First-principles data

## LiF(100), reaction Li(THF)* + F* → Li vacancy + LiF(THF)(g) at a top Li atom (originally bonded to 5 F), 1.18 nm^2 surface supercell
HSE06-D3(BJ)//r²SCAN+rVV10 results
remark: not checked against measurements
desorption energy of the volatile etch product: 3.98 eV

## the reaction C2H4* → 2 CH2* on Si-terminated HfSi(210) (axes b < c < a)
harmonic transition-state theory on rev-vdW-DF2 results
remark: this method missed its lab check on barriers
decadic logarithm of the forward rate coefficient in s⁻¹ at 200 °C: -0.1
decadic logarithm of the forward rate coefficient in s⁻¹ at 300 °C: 2.0
decadic logarithm of the forward rate coefficient in s⁻¹ at 400 °C: 3.4
log10(k_rev/s⁻¹) at 300 °C, per site at unit coverages: -1.5
log10 of the reaction probability per gas-surface collision at 300 °C: -6.6

## the aqueous oxidation of the Si-Ge bond of SiH(GeH3)(OH)-GeH3 (a cluster model of SiGe) by H2O2 with HCl, 3 further explicit waters, etchant at 1 mol/L, its parts already together, multistep oxidation
r²SCAN-D4/SMD//B3LYP-D4 results
remark: this method missed its lab check; ωB97M-V's barriers for Ge and SiGe are far above those from measured etch rates
largest free energy barrier at 25 °C measured from the reactants or any preceding minimum: 53.8 kJ/mol
log10 of the Eyring rate constant per bond (s⁻¹) at 25 °C and 1 M preassociated etchant: 3.4

## the reaction Si2H6* → SiH3SiH2* + H* on Si-terminated PtSi(011) (axes b < a < c) precovered with 15.8 Si per nm², 1.58 nm² cell
RPBE//rev-vdW-DF2 results
remark: the surface itself rearranges; the layer rearranges into a lower form than its reference; an adsorbed state may be short-lived; the search may have missed a lower arrangement of the layer
reverse activation barrier from the separately adsorbed products: 1.78 eV